Computed values

Compound & Symmetry & Case & Theory & Remark & Result & experimental value \\
\hline
NaAlP$_2$Se$_3$S$_3$ & P1, no. 1 & - & r²SCAN+D3(BJ) & - & largest normal-mode wavenumber at the simulation cell's Brillouin-zone center 550.0 cm-1; formation energy referenced to the C2 phases of NaAlP$_2$Se$_6$ and NaAlP$_2$S$_6$ 6.031 meV atom⁻¹ & - \\
Ba$_2$Al$_2$O$_5$ & I$\bar{4}$2m, no. 121 & - & r2SCAN & - & largest normal-mode wavenumber at the simulation cell's Brillouin-zone center 858.1 cm-1 & - \\
MnTe & Cmc2$_1$, no. 36 & +2.4% axial strain in the [100] direction & PBE0-1/3 & - & largest normal-mode wavenumber at the simulation cell's Brillouin-zone center 190.2 cm-1; maximum site-projected spin moment 4.677 Bohr magnetons; energy difference ΔE with respect to the unstrained lattice 2.097 meV atom⁻¹; σ (uniaxial, tension positive) 0.861 GPa & unstrained MnTe (NiAs type, P63/mmc): ordered moment 5 μB (for Mn) \\
YScNb$_2$O$_8$ & P2, no. 3 & - & SevenNet-l3i5+D3(BJ) (machine-learned potential) & - & largest normal-mode wavenumber at the simulation cell's Brillouin-zone center 792.0 cm-1 & - \\
TiAs$_2$S$_6$ & R3, no. 146 & - & HSE06+D3 & - & largest normal-mode wavenumber at the simulation cell's Brillouin-zone center 427.5 cm-1 & - \\
MgMnPt$_2$ & Pmmm, no. 47 & ε = +2.25% along [110], all other strain components zero & PET-OMat-S (machine-learned potential) & - & largest normal-mode wavenumber at the simulation cell's Brillouin-zone center 287.8 cm-1; energy difference ΔE with respect to the unstrained lattice 5.389 meV atom⁻¹; σ (uniaxial, tension positive) 4.803 GPa & - \\
CaMnBr6 & C2 & - & r²SCAN+rVV10 & - & largest normal-mode wavenumber at the simulation cell's Brillouin-zone center 276.5 cm-1; maximum site-projected spin moment 3.251 Bohr magnetons & - \\
H$_2$InIBr$_4$ & P1, no. 1 & - & r²SCAN+D3(BJ) & - & largest normal-mode wavenumber at the simulation cell's Brillouin-zone center 2144 cm-1; formation energy referenced to the P1 phases of H$_2$InI$_5$ and H$_2$InBr$_5$ 11.89 meV atom⁻¹ & - \\
TiSn$_3$O$_8$ & C222, no. 21 & - & PET-OMat-S (machine-learned potential) & - & largest normal-mode wavenumber at the simulation cell's Brillouin-zone center 734.6 cm-1; formation energy referenced to the I41/amd phases of TiO$_2$ and SnO$_2$ 19.89 meV atom⁻¹ & - \\
Sr2CaF6 & Immm & - & r2SCAN & - & largest normal-mode wavenumber at the simulation cell's Brillouin-zone center 351.4 cm-1 & - \\
TiTe & Pnma, no. 62 & - & MACE-MPA-0 (machine-learned potential) & - & largest normal-mode wavenumber at the simulation cell's Brillouin-zone center 208.8 cm-1 & - \\
Mg2HfO4 & C2/m & - & PBEsol & - & largest normal-mode wavenumber at the simulation cell's Brillouin-zone center 717.0 cm-1 & - \\
Al2Ga2P2AsSb & Pmm2 & - & r2SCAN & - & largest normal-mode wavenumber at the simulation cell's Brillouin-zone center 412.5 cm-1; formation energy referenced to the Pmm2 phases of Ga$_4$P$_2$AsSb and Al$_4$P$_2$AsSb 3.815 meV atom⁻¹ & - \\
SrZn$_2$Cl$_4$F$_2$ & C2/m, no. 12 & - & r2SCAN & - & largest normal-mode wavenumber at the simulation cell's Brillouin-zone center 392.8 cm-1 & - \\
L10 IrMn & P4/mmm, no. 123 & ε = +2.25% along [001], all other strain components zero & HSE06 & doubtful & largest normal-mode wavenumber at the simulation cell's Brillouin-zone center 237.3 cm-1; energy difference ΔE with respect to the unstrained lattice 4.292 meV atom⁻¹; σ (uniaxial, tension positive) 4.798 GPa & - \\
Sr$_2$Ti$_2$SnO$_8$ & C2/m, no. 12 & - & PBEsol & - & largest normal-mode wavenumber at the simulation cell's Brillouin-zone center 665.0 cm-1 & - \\